{"compound": "gas-phase abstraction reaction between Sc(N(CH3)2)3 and chlorine atoms producing Sc(CH3NCH2)(N(CH3)2)2 plus HCl", "method": "collision theory for hard spheres 5 Å across", "remark": "not checked against measurements; no saddle was found, and the real rate may be far lower; the pair may be trapped as a complex", "log10 of an upper limit on the rate constant (cm³ molecule⁻¹ s⁻¹) at 100 °C in the high-pressure limit": -9.4, "log10 of an upper limit on the rate constant (cm³ molecule⁻¹ s⁻¹) at 200 °C in the high-pressure limit": -9.3, "log10 of an upper limit on the rate constant (cm³ molecule⁻¹ s⁻¹) at 300 °C in the high-pressure limit": -9.3, "log10 of an upper limit on the rate constant (cm³ molecule⁻¹ s⁻¹) at 400 °C in the high-pressure limit": -9.3}
{"compound": "gas-phase reaction of InCl3 with HN(CH3)2 to form In(N(CH3)2)Cl2 by proton transfer and HCl elimination", "method": "collision-limit rate theory on ωB97M-V//ωB97X-D3(BJ)", "remark": "this method missed its lab check on rates; no saddle was found, and the real rate may be far lower; the pair may be trapped as a complex", "log10 of an upper limit on the rate constant (cm³ molecule⁻¹ s⁻¹) at 100 °C in the high-pressure limit": -22.3, "log10 of an upper limit on the rate constant (cm³ molecule⁻¹ s⁻¹) at 200 °C in the high-pressure limit": -19.8, "log10 of an upper limit on the rate constant (cm³ molecule⁻¹ s⁻¹) at 300 °C in the high-pressure limit": -18.1, "log10 of an upper limit on the rate constant (cm³ molecule⁻¹ s⁻¹) at 400 °C in the high-pressure limit": -16.9}
{"compound": "protolysis CoCl2 + (CH3)2NNH2 → Co(CH3N(CH3)NH)Cl + HCl (gas phase)", "method": "collision-limit rate theory on ωB97M-V//ωB97X-D3(BJ)", "remark": "this method missed its lab check on rates; no saddle was found, and the real rate may be far lower; the pair may be trapped as a complex", "log10 of an upper limit on the rate constant (cm³ molecule⁻¹ s⁻¹) at 100 °C in the high-pressure limit": -18.2, "log10 of an upper limit on the rate constant (cm³ molecule⁻¹ s⁻¹) at 200 °C in the high-pressure limit": -16.3, "log10 of an upper limit on the rate constant (cm³ molecule⁻¹ s⁻¹) at 300 °C in the high-pressure limit": -15.0, "log10 of an upper limit on the rate constant (cm³ molecule⁻¹ s⁻¹) at 400 °C in the high-pressure limit": -14.1}
{"compound": "the gas-phase protolysis Ru(CH3O)F4 + CH3OH → Ru(CH3O)2F3 + HF", "method": "collision-limit rate theory on r²SCAN-D4//ωB97X-D3(BJ)", "remark": "the same calculation in ωB97M-V missed its lab check on rates; no saddle was found, and the real rate may be far lower; a ground state's spin is unsure; needs a change of spin, so may be far slower", "log10 of an upper bound on the rate constant in cm³ molecule⁻¹ s⁻¹ (100 °C, quartet path, high-pressure limit)": -10.8, "log10 of an upper bound on the rate constant in cm³ molecule⁻¹ s⁻¹ (200 °C, quartet path, high-pressure limit)": -10.8, "log10 of an upper bound on the rate constant in cm³ molecule⁻¹ s⁻¹ (300 °C, quartet path, high-pressure limit)": -10.8, "log10 of an upper bound on the rate constant in cm³ molecule⁻¹ s⁻¹ (400 °C, quartet path, high-pressure limit)": -10.8}
{"compound": "the gas-phase ligand exchange ZrHCl3 + AlH3 → ZrH2Cl2 + AlH2Cl", "method": "collision-limit rate theory on PW6B95-D3(BJ)//ωB97X-D3(BJ)", "remark": "not checked against measurements; no saddle was found, and the real rate may be far lower; the pair may be trapped as a complex", "log10 of an upper limit on the rate constant (cm³ molecule⁻¹ s⁻¹) at 100 °C in the high-pressure limit": -15.5, "log10 of an upper limit on the rate constant (cm³ molecule⁻¹ s⁻¹) at 200 °C in the high-pressure limit": -13.9, "log10 of an upper limit on the rate constant (cm³ molecule⁻¹ s⁻¹) at 300 °C in the high-pressure limit": -12.9, "log10 of an upper limit on the rate constant (cm³ molecule⁻¹ s⁻¹) at 400 °C in the high-pressure limit": -12.1}
{"compound": "gas-phase reaction Pt(NH2)Cl(CO)2 + NH3 → Pt(NH2)2(CO)2 + HCl", "method": "collision-limit rate theory on PW6B95-D3(BJ)//ωB97X-D3(BJ)", "remark": "the same calculation in ωB97M-V missed its lab check on rates; no saddle was found, and the real rate may be far lower", "log10 of an upper limit on the rate constant (cm³ molecule⁻¹ s⁻¹) at 100 °C in the high-pressure limit": -23.1, "log10 of an upper limit on the rate constant (cm³ molecule⁻¹ s⁻¹) at 200 °C in the high-pressure limit": -20.2, "log10 of an upper limit on the rate constant (cm³ molecule⁻¹ s⁻¹) at 300 °C in the high-pressure limit": -18.3, "log10 of an upper limit on the rate constant (cm³ molecule⁻¹ s⁻¹) at 400 °C in the high-pressure limit": -17.0}
{"compound": "the gas-phase protolysis TiH2Cl2 + H2 → TiH3Cl + HCl", "method": "collision-limit rate theory on PBE0-D3(BJ)//ωB97X-D3(BJ)", "remark": "the same calculation in ωB97M-V missed its lab check on rates; no saddle was found, and the real rate may be far lower", "log10 of an upper limit on the rate constant (cm³ molecule⁻¹ s⁻¹) at 100 °C in the high-pressure limit": -35.9, "log10 of an upper limit on the rate constant (cm³ molecule⁻¹ s⁻¹) at 200 °C in the high-pressure limit": -30.0, "log10 of an upper limit on the rate constant (cm³ molecule⁻¹ s⁻¹) at 300 °C in the high-pressure limit": -26.2, "log10 of an upper limit on the rate constant (cm³ molecule⁻¹ s⁻¹) at 400 °C in the high-pressure limit": -23.5}
{"compound": "gas-phase reaction CuI + H2O2 → Cu(OOH) + HI", "method": "collision-limit rate theory on PW6B95-D3(BJ)//ωB97X-D3(BJ)", "remark": "the same calculation in ωB97M-V missed its lab check on rates; no saddle was found, and the real rate may be far lower", "log10 of an upper limit on the rate constant (cm³ molecule⁻¹ s⁻¹) at 100 °C in the high-pressure limit": -31.5, "log10 of an upper limit on the rate constant (cm³ molecule⁻¹ s⁻¹) at 200 °C in the high-pressure limit": -26.7, "log10 of an upper limit on the rate constant (cm³ molecule⁻¹ s⁻¹) at 300 °C in the high-pressure limit": -23.6, "log10 of an upper limit on the rate constant (cm³ molecule⁻¹ s⁻¹) at 400 °C in the high-pressure limit": -21.4}